Computed values

* MnMoPtNi in Pmmm: vdW-DF2 (remark: doubtful) density of states within about 0.4 eV of the Fermi energy 0.922 states/eV per atom, DOS spin polarization near E_F -12.66 %, maximum spin magnetic moment on a single atom 1.767 μ_B
* Pd4Sn in Fdd2: SG4 density of states within about 0.4 eV of the Fermi energy 0.663 states/eV per atom
* Sn2Ge5 in P-1, Sb-on-Ge substitution (site 2 of 5), on 1 of 20 sublattice sites: OFR2 density of states within about 0.4 eV of the Fermi energy 0.169 states/eV per atom
* TiNb3CN3 in Pm-3m, neutral Nb-on-Ti antisite, 32-atom cell: SCAN+rVV10 density of states within about 0.4 eV of the Fermi energy 0.441 states/eV per atom
* Pt3Al in P4/mbm: r2SCAN+SOC density of states within about 0.4 eV of the Fermi energy 0.518 states/eV per atom
* HfCrPt6 in P4/mmm: r2SCAN meta-GGA density of states within about 0.4 eV of the Fermi energy 0.832 states/eV per atom, DOS spin polarization near E_F 41.92 %, maximum spin magnetic moment on a single atom 3.427 μ_B
* Ru2Ni5Ge2Si2 in P3m1, Al-on-Ni substitution (next to 1 Ge, 3 Ni, 6 Ru and 4 Si), on 1 of 15 sublattice sites: r2SCAN+SOC density of states within about 0.4 eV of the Fermi energy 0.488 states/eV per atom
* Ba2AgAuSb2 in P-6m2, Sn-on-Sb substitution (next to 3 Ag), on 1 of 8 sublattice sites: optB88-vdW density of states within about 0.4 eV of the Fermi energy 0.266 states/eV per atom
* Fe3Co5Pd2 in P3m1, Al substituting for Fe (site 3 of 3), 16.7% Al: r2SCAN meta-GGA density of states within about 0.4 eV of the Fermi energy 0.889 states/eV per atom, DOS spin polarization near E_F -67.40 %, net magnetic moment of the simulation cell (spin only) 33.63 μ_B, maximum spin magnetic moment on a single atom 3.045 μ_B
* V4CrMn in P4/mmm, neutral Cr-on-vanadium antisite defect (next to 4 Cr, 1 Mn and 9 V), 24-atom supercell: HSE06 hybrid DFT density of states within about 0.4 eV of the Fermi energy 0.588 states/eV per atom
* Ti2W4CN5 in P3m1, neutral vacancy on the Ti sublattice (next to 6 N), 48-atom supercell: DFT (PBEsol) density of states within about 0.4 eV of the Fermi energy 0.444 states/eV per atom
* CaCu4In8 in C2/m, neutral vacancy on the In sublattice (site 2 of 4), 26-atom supercell: DFT (PBEsol) density of states within about 0.4 eV of the Fermi energy 0.335 states/eV per atom
* MoP in P3m1, Sn-on-Mo substitution, on 1 of 18 sublattice sites: DFT-LDA density of states within about 0.4 eV of the Fermi energy 0.448 states/eV per atom
* PtPdV6Si2Ge2 in Pm: HISS density of states within about 0.4 eV of the Fermi energy 0.367 states/eV per atom
* ZrCuGe in I4/mmm, In-on-Ge substitution, on 1 of 10 sublattice sites: DFT-LDA density of states within about 0.4 eV of the Fermi energy 0.392 states/eV per atom
* Nb13W3 in Amm2: HSE06 hybrid DFT density of states within about 0.4 eV of the Fermi energy 0.997 states/eV per atom